Simulation summary

[PBEsol on r2SCAN+rVV10 geometries] m-Hf0.5Zr0.5O2 (-111) slab in vacuum (P21/c, 6 cation layers), Hf and Zr in alternate planes, bare, doped with 1 Ce for Hf per 44 Å² cell, dopants in the outermost cation layer (remark: the same calculation in r2SCAN+rVV10 missed its lab check): segregation energy per Ce atom from the film center, negative if favored = -1.000 eV per Ce